DFT results

Within HSE06-D3(BJ) on r2SCAN+rVV10 geometries, few-layer InSe (3 layers, stacking order AbbA-BccB-CaaC) (atomic planes listed from the bottom, A/B/C for anions and a/b/c for cations) (remark: not checked against measurements) is found to have an electrostatic potential jump from the vacuum below to the vacuum above of 1.4 mV and a P_2D (out of plane, positive upward) of 0.012 pC/m. a parallel bilayer of Bi2Se3 on InSe midway between AbbA BcAbC and AbbA CaBcA stacking (anion positions in capital letters, lowest plane first, strained to remove the lattice mismatch) was studied in rev-vdW-DF2 (remark: not checked against measurements), where its electrostatic potential jump from the vacuum below to the vacuum above equals -13.8 mV. Within rev-vdW-DF2, a bilayer of H-WSTe (Te-W-S from the bottom) on MoSe2 in AbA CaC stacking (sites lettered from the bottom, anions in capitals, strained to a common lattice) (remark: not checked against measurements) is found to have an electrostatic potential jump from the vacuum below to the vacuum above of -1193.0 mV, an interlayer shear mode (SM) frequency for rigid layers of 17.2 cm^-1 and an ω_LBM (rigid layers) of 27.4 cm^-1. a van der Waals stack of two oppositely oriented HfSe2 monolayers in the AbC AcB arrangement (ε_xx = ε_yy = -4%, atomic planes listed from the bottom, A/B/C for anions and a/b/c for cations) was studied in rev-vdW-DF2 (remark: not checked against measurements; rough, as the gap is nearly or fully closed), where its electrostatic potential jump from the vacuum below to the vacuum above equals 15.5 mV, its interlayer shear mode (SM) frequency for rigid layers equals 11.3 cm^-1, its ω_LBM (rigid layers) equals 27.8 cm^-1 and its electrostatic potential offset Δφ of the upper layer relative to the lower (averaged over atomic positions) equals -2.3 mV. a bilayer of MoSSe (S-Mo-Se from the bottom) in AbA CbC stacking (atomic planes listed from the bottom, A/B/C for anions and a/b/c for cations) was studied in optB86b-vdW (remark: not checked against measurements), where its electrostatic potential jump from the vacuum below to the vacuum above equals 1375.7 mV, its interlayer shear mode (SM) frequency for rigid layers equals 14.4 cm^-1 and its ω_LBM (rigid layers) equals 29.8 cm^-1. Within optB86b-vdW, a bilayer of MoSSe (Se-Mo-S from the bottom) on WSe2 midway between AbA BaB and AbA CbC stacking (sites lettered from the bottom, anions in capitals, strained to a common lattice) (remark: not checked against measurements) is found to have an electrostatic potential jump from the vacuum below to the vacuum above of -770.1 mV. Within optB86b-vdW, a parallel bilayer of HfS2 on H-MoTe2 in AbA BcA stacking (anion positions in capital letters, lowest plane first, strained to remove the lattice mismatch) (remark: not checked against measurements; rough, as the gap is nearly or fully closed) is found to have an electrostatic potential jump from the vacuum below to the vacuum above of -301.5 mV, an interlayer shear mode (SM) frequency for rigid layers of 16.3 cm^-1 and an ω_LBM (rigid layers) of 29.9 cm^-1. Within optB86b-vdW, a parallel bilayer of PtS2 on HfS2 in AbC AbC stacking (sites lettered from the bottom, anions in capitals, strained to a common lattice) (remark: not checked against measurements) is found to have an electrostatic potential jump from the vacuum below to the vacuum above of -112.2 mV, an interlayer shear mode (SM) frequency for rigid layers of 20.3 cm^-1 and an ω_LBM (rigid layers) of 30.8 cm^-1. Within rev-vdW-DF2, a parallel bilayer of MoSi2N4 in AbBcBbA BcCaCcB stacking (sites lettered from the bottom, anions in capitals) (remark: not checked against measurements) is found to have an electrostatic potential jump from the vacuum below to the vacuum above of 135.9 mV, an interlayer shear mode (SM) frequency for rigid layers of 17.5 cm^-1, an ω_LBM (rigid layers) of 32.4 cm^-1 and an electrostatic potential offset Δφ of the upper layer relative to the lower (averaged over atomic positions) of 132.3 mV. an antiparallel bilayer of WSi2N4 on MoSi2N4 in AbBcBbA CbBaBbC stacking (sites lettered from the bottom, anions in capitals, strained to a common lattice) was studied in rev-vdW-DF2 (remark: not checked against measurements), where its electrostatic potential jump from the vacuum below to the vacuum above equals 1.3 mV, its interlayer shear mode (SM) frequency for rigid layers equals 8.4 cm^-1 and its ω_LBM (rigid layers) equals 28.0 cm^-1. a 2 QL α-In2Se3 film (AcBbA BcCaB from bottom to top, four-coordinate sides face to face) (under a normal load of 0.5 GPa, stacking sequence read from the bottom, uppercase = anion) was studied in HSE06-D3(BJ) on r2SCAN+rVV10 geometries (remark: not checked against measurements; a layer's own planes slip at some shifts, so it may keep its form only by symmetry), where its electrostatic potential jump from the vacuum below to the vacuum above equals 0.6 mV. a parallel bilayer of ZrS2 on H-MoTe2 in AbA BcA stacking (sites lettered from the bottom, anions in capitals, strained to a common lattice) was studied in optB86b-vdW (remark: not checked against measurements; rough, as the gap is nearly or fully closed), where its electrostatic potential jump from the vacuum below to the vacuum above equals -453.1 mV, its interlayer shear mode (SM) frequency for rigid layers equals 19.4 cm^-1 and its ω_LBM (rigid layers) equals 35.6 cm^-1. the AbC BaC structure of the antiparallel (AP) bilayer with PtSe2 above ZrS2 (anion positions in capital letters, lowest plane first, strained to remove the lattice mismatch) was studied in optB86b-vdW (remark: not checked against measurements), where its electrostatic potential jump from the vacuum below to the vacuum above equals -74.8 mV, its interlayer shear mode (SM) frequency for rigid layers equals 13.3 cm^-1 and its ω_LBM (rigid layers) equals 30.7 cm^-1. an antiparallel bilayer of MoSe2 on WSe2 midway between AbA BaB and AbA CbC stacking (anion positions in capital letters, lowest plane first, strained to remove the lattice mismatch) was studied in rev-vdW-DF2 (remark: not checked against measurements), where its electrostatic potential jump from the vacuum below to the vacuum above equals -35.0 mV. Within HSE06-D3(BJ) on r2SCAN+rVV10 geometries, a 5-layer stack of WSe2 in AbA BcB AbA BcB AbA stacking (sites lettered from the bottom, anions in capitals) (remark: not checked against measurements) is found to have an electrostatic potential jump from the vacuum below to the vacuum above of 0.0 mV and a P_2D (out of plane, positive upward) of 0.000 pC/m. Within rev-vdW-DF2, a bilayer of α-In2Se3-type In2S3 (fourfold side down) on α-In2Se3-type In2S3 (fourfold side up) in AcBbA BcCaB stacking (sites lettered from the bottom, anions in capitals) (remark: not checked against measurements; a layer's own planes slip at some shifts, so it may keep its form only by symmetry) is found to have an electrostatic potential jump from the vacuum below to the vacuum above of 10.7 mV, an interlayer shear mode (SM) frequency for rigid layers of 14.4 cm^-1, an ω_LBM (rigid layers) of 24.8 cm^-1 and an electrostatic potential offset Δφ of the upper layer relative to the lower (averaged over atomic positions) of 10.0 mV. a bilayer of α-In2Se3-type Ga2Se3 (fourfold side down) in AbBcA BcCaB stacking (sites lettered from the bottom, anions in capitals) was studied in HSE06-D3(BJ) on r2SCAN+rVV10 geometries (remark: not checked against measurements), where its electrostatic potential jump from the vacuum below to the vacuum above equals -2604.2 mV. multilayer MoS2 (N = 4, layer sequence AbA CaC AcA CaC) (atomic planes listed from the bottom, A/B/C for anions and a/b/c for cations) was studied in HSE06-D3(BJ) on r2SCAN+rVV10 geometries (remark: not checked against measurements), where its electrostatic potential jump from the vacuum below to the vacuum above equals 51.0 mV and its P_2D (out of plane, positive upward) equals 0.452 pC/m. Within HSE06-D3(BJ) on r2SCAN+rVV10 geometries, a parallel bilayer of CdBr2 on InSe in AbbA AbC stacking (anion positions in capital letters, lowest plane first, strained to remove the lattice mismatch) (remark: not checked against measurements) is found to have an electrostatic potential jump from the vacuum below to the vacuum above of 22.0 mV. Within rev-vdW-DF2, a bilayer of GaSe-type In2SSe (S-In-In-Se from the bottom) on InSe midway between AbbA BccB and AbbA CaaC stacking (sites lettered from the bottom, anions in capitals, strained to a common lattice) (remark: not checked against measurements) is found to have an electrostatic potential jump from the vacuum below to the vacuum above of 174.0 mV. the AbC BaC structure of the antiparallel (AP) bilayer with HfSe2 above ZrSe2 (anion positions in capital letters, lowest plane first, strained to remove the lattice mismatch) was studied in rev-vdW-DF2 (remark: not checked against measurements), where its electrostatic potential jump from the vacuum below to the vacuum above equals -50.3 mV, its interlayer shear mode (SM) frequency for rigid layers equals 12.4 cm^-1 and its ω_LBM (rigid layers) equals 29.7 cm^-1. the ZrSe2 (top)/GaSe (bottom) bilayer with antiparallel alignment and AbbA CbA stacking (anion positions in capital letters, lowest plane first, strained to remove the lattice mismatch) was studied in HSE06-D3(BJ) on r2SCAN+rVV10 geometries (remark: not checked against measurements), where its electrostatic potential jump from the vacuum below to the vacuum above equals -47.0 mV. a bilayer of WSSe (S-W-Se from the bottom) in AbA BcB stacking (atomic planes listed from the bottom, A/B/C for anions and a/b/c for cations) was studied in optB86b-vdW (remark: not checked against measurements), where its electrostatic potential jump from the vacuum below to the vacuum above equals 1316.1 mV, its interlayer shear mode (SM) frequency for rigid layers equals 16.7 cm^-1 and its ω_LBM (rigid layers) equals 27.2 cm^-1. a 5-layer stack of BN in Ab Ba Ac Cb Bc stacking (atomic planes listed from the bottom, A/B/C for anions and a/b/c for cations) was studied in HSE06-D3(BJ) on r2SCAN+rVV10 geometries (remark: not checked against measurements), where its electrostatic potential jump from the vacuum below to the vacuum above equals 236.5 mV and its P_2D (out of plane, positive upward) equals 2.094 pC/m.